Cs6Gd4O9 in P-3, #147 | a learned potential, harmonic, on a structure that the potential relaxed and DFT didn't | MLIP-predicted lowest ω_opt(Γ) (< 0 if imaginary): 3 cm-1 | MLIP highest zone-center phonon frequency without the non-analytical correction: 489 cm-1 | lowest phonon frequency at cell-doubling wavevectors from a machine-learning potential (negative if imaginary): -10 cm-1 | frequency of the most unstable phonon mode with a machine-learned interatomic potential (negative, or 0 if all modes are stable): -10 cm-1 | upper limit of the phonon spectrum predicted by an ML potential: 492 cm-1
2H-NiO3Sr | a learned potential, harmonic, on a structure that the potential relaxed and DFT didn't | MLIP-predicted lowest ω_opt(Γ) (< 0 if imaginary): -37 cm-1 | MLIP highest zone-center phonon frequency without the non-analytical correction: 687 cm-1 | lowest phonon frequency at cell-doubling wavevectors from a machine-learning potential (negative if imaginary): -71 cm-1 | frequency of the most unstable phonon mode with a machine-learned interatomic potential (negative, or 0 if all modes are stable): -71 cm-1 | upper limit of the phonon spectrum predicted by an ML potential: 687 cm-1